Within DFT (r2SCAN), WZn₂Ag (P4/mmm) is found to have a mass per unit volume of 11.68 g/cm3, a mean nearest-neighbour distance of 2.704 Å, a lattice parameter along the a axis of 2.704 Å, a cell length c of 8.211 Å and an average of the 12 shortest interatomic distances from the Zn site of 2.772 Å.
Within r2SCAN+rVV10, SnPbGe₂Te₆ (P312) (+0.5% biaxial strain parallel to (0001)) is found to have a V/N of 33.6 Å³/atom.
Within DFT (PBEsol), Cu₃Sn (P6₃/mmc) (shear strain of +0.75% between the [1-100] and [11-20] directions) is found to have an E_strain of 0.033 meV atom⁻¹ and a τ of 0.130 GPa.
Mo6IrPt (Pm-3) was studied in hybrid DFT (HSE06) (remark: doubtful: it includes the strain energy of another functional's geometry), where its enthalpy of formation equals -0.05 eV per atom.